According to r2SCAN+rVV10, Na4Sc3AlTe8 (R-3m, No. 166) has a quadrupole coupling size (Al) of 1.31 MHz and a highest NQR line (Al) of 0.392 MHz.

According to r2SCAN, Zr2Pd9Sb (P4/mmm, No. 123) has a plasma frequency of 2.46 eV, a rms Fermi velocity of 3.47 ×10⁵ m/s, a resistivity times mean free path of 31.0 ×10⁻¹⁶ Ω m², a lowest plasma frequency of 1.58 eV, a highest plasma frequency of 2.79 eV and a resistivity times mean free path along best axis of 24.3 ×10⁻¹⁶ Ω m².